DFT results

formula; system; functional; remark; vertical photoionisation energy for hole release from charge state +2 [eV]
monoclinic HfO2; Mg-on-Hf substitution, spin magnetic moments of 2 and 1 μB in charge states +2 and +1, respectively; DFT-HSE06; "the same atoms are lower as another defect; the host also self-traps holes; such energies were too low in their lab check"; 1.39